Calculated properties

formula & space group & method & result \\
\hline
CsNaIrCl6 & P312 & r2SCAN+rVV10 shifted to the HSE06 gap & refractive index at 589 nm (across c) 1.76; refractive index at 589 nm (along c) 1.88 \\
SrAg2GeSe2S2 & C2 & r2SCAN shifted to the HSE06 gap & refractive index at 589 nm (along b) 2.59; refractive index at 589 nm (at 21° from a) 2.80; refractive index at 589 nm (at 23° from c) 2.86 \\
RbNTeO3F4 & P-1 & r2SCAN shifted to the HSE06 gap & refractive index at 589 nm (at 24° from a) 1.51; refractive index at 589 nm (at 11° from c) 1.64; refractive index at 589 nm (at 47° from b) 1.67 \\
Al(OH)2Br·2H2O & C2/c & r2SCAN+rVV10 shifted to the HSE06 gap & refractive index at 589 nm (along b) 1.56; refractive index at 589 nm (at 4° from c) 1.57; refractive index at 589 nm (nearly perpendicular to the bc plane) 1.61 \\
C18H10F12I2N2 & P-1 & r2SCAN+rVV10 shifted to the HSE06 gap & refractive index at 589 nm (at 44° from a) 1.57; refractive index at 589 nm (at 26° from c) 1.77; refractive index at 589 nm (at 46° from a) 2.24 \\
titanium dibromide & P-3m1 & r2SCAN+U+rVV10 shifted to the HSE06 gap & refractive index at 589 nm (across c) 2.11; refractive index at 589 nm (along c) 1.96 \\
C11H10Cu2I2N2S & P-1 & r2SCAN+rVV10 shifted to the HSE06 gap & refractive index at 589 nm (at 35° from c) 1.86; refractive index at 589 nm (at 34° from b) 2.10; refractive index at 589 nm (at 11° from a) 2.26 \\
Tl2CdGeTe4 & I-42m & r2SCAN shifted to the HSE06 gap+SOC & refractive index at 589 nm (across c) 3.67; refractive index at 589 nm (along c) 4.30 \\